r2SCAN run on Mg3Sn2O7 (#36), (110) surface plane, O-terminated, with Mg and O beneath, from the bulk band edges finished: E_vac − E_CBM = 3.85 eV
HSE06 run on Cs2AgCl3 (#62), (100) surface plane, Cs-terminated, with Cl beneath, from the bulk band edges finished: E_vac − E_CBM = 1.14 eV
HSE06 run on MoSeS (#187), (0001) surface plane, Se-terminated, with Mo beneath, from the bulk band edges finished: E_vac − E_CBM = 4.53 eV
r²SCAN+rVV10 run on Al2SiTe (I-42d), (001) surface, ending in half a plane of Al over SiTe, from the bulk band edges finished: E_vac − E_CBM = 3.96 eV
HSE06 run on NH4AsO2 (#14), (100) surface plane, H-terminated, with NH2O beneath, from the bulk band edges finished: E_vac − E_CBM = 0.84 eV
HSE06 run on orthorhombic Bi2Se3 (Pnma), (100) surface, ending in Se over Bi, from the bulk band edges finished: E_vac − E_CBM = 4.14 eV
HSE06 run on Rb2MnCl4 (#139), (101) surface plane, terminated by half a layer of Cl, with Rb beneath, from the bulk band edges finished: E_vac − E_CBM = 1.06 eV
r²SCAN+rVV10 run on (H3O)Al(H5O2)F5·2H2O (Pc), (010) surface, ending in half a plane of H4F2 over 2 H, from the bulk band edges finished: E_vac − E_CBM = 1.62 eV
HSE06 run on C8H12MnN10O2 (#9), (010) surface plane, H-terminated, with H, 2 H, C2N (out of C2ON3), N, H, C, CN, H, ON2 (out of C2ON3) and H beneath, from the bulk band edges finished: E_vac − E_CBM = 1.22 eV
HSE06 run on Y6ZnGe2S14 (#143), (10-10) surface plane, terminated by half a layer of Zn, with 2 S beneath, from the bulk band edges finished: E_vac − E_CBM = 3.04 eV
r²SCAN+U run on MgGaMoO4 (#74), (001) surface plane, Ga-terminated, with Mo2O4 beneath, from the bulk band edges finished: E_vac − E_CBM = 2.78 eV
r²SCAN+U run on Ca2MnHfO6 (#14), (10-1) surface plane, O-terminated, with O and O beneath, from the bulk band edges finished: E_vac − E_CBM = 3.91 eV